Compound & Symmetry & Case & Theory & Computed widest gap near the Fermi level [eV] & Computed gap between filled and empty levels [eV] \\
\hline
monoclinic CaMg$_2$Al$_2$N$_4$ & Cm & oxygen substitutional on nitrogen ($\mathrm{O_{N}}$) (site 3 of 4), 8.33% O doping & mBEEF & 2.368 & 0.000 \\
orthorhombic GaAl$_5$P$_3$As$_3$ & Pmm2 & - & LDA & 1.269 & 1.269 \\